formula & symmetry & case & functional & remark & result \\
\hline
Ba2CuSi2O7 & P-421m & Bi substituting for Si, 1 in 8 & r2SCAN+D3(BJ) & - & net spin moment of the cell 5 μB; largest spin moment on one atom 0.709 μB \\
H2MnPCO6 & No. 12 & arsenic-for-phosphorus substitution, substitution level 1/4 & TM & - & net spin moment of the cell 20 μB; largest spin moment on one atom 4.541 μB \\
Mg1 Pb1 S1 Se1 & No. 187 & phosphorus-for-sulfur substitution (next to 6 Mg), substitution level 1/8 & DFT-PBEsol & doubtful & net spin moment of the cell 0.216 μB; largest spin moment on one atom 0.073 μB \\
Br2 Cl2 Cs2 Pt1 & No. 25 & tellurium-for-bromine substitution, substitution level 1/8 & AM05 & - & net spin moment of the cell 1 μB; largest spin moment on one atom 0.333 μB \\
Ag2 F6 Ir1 & No. 162 & neutral fluorine vacancy defect, periodic cell with 27 atoms & HISS & - & net spin moment of the cell 2 μB; largest spin moment on one atom 0.661 μB \\
Cr7 Se8 & No. 12 & bromine-for-selenium substitution (site 1 of 3), substitution level 1/16 & HISS & - & net spin moment of the cell 7.176 μB; largest spin moment on one atom 3.552 μB \\
Cd5 Mg1 Se2 Te4 & No. 156 & neutral cadmium vacancy defect (site 5 of 5), periodic cell with 36 atoms & r2SCAN+D3(BJ)-ATM & doubtful: the moment doesn't fit the electron count, so bands are partly filled on this k-mesh & net spin moment of the cell 1.175 μB; largest spin moment on one atom 0.205 μB \\
Fe1 Na2 O4 Tl1 & No. 10 & aluminum-for-thallium substitution, substitution level 1/4 & PBEsol+SOC & - & net spin moment of the cell 0.008 μB; largest spin moment on one atom 3.880 μB; largest orbital moment on one atom, in size 0.027 μB \\
Bi2Ge3O9 & P63/m & As substituting for O (next to 1 Ge), 1 in 18 & DFT (r2SCAN) & - & net spin moment of the cell 1 μB; largest spin moment on one atom 0.392 μB \\
ZnMnSiO5 & P-1 & neutral O vacancy (site 5 of 5), 32-atom cell & WC & not the ground state & net spin moment of the cell 14 μB; largest spin moment on one atom 3.638 μB \\
Cu3Au-type PtCu3 & - & vanadium-for-platinum substitution, substitution level 1/8 & N12 & doubtful & net spin moment of the cell 3.046 μB \\
Mg6 O8 Ti1 & No. 225 & gallium-for-magnesium substitution, with 16.7% gallium & WC & doubtful: a missing or small moment may come from starting with too little spin, or none & net spin moment of the cell 0.000 μB; largest spin moment on one atom 0.000 μB \\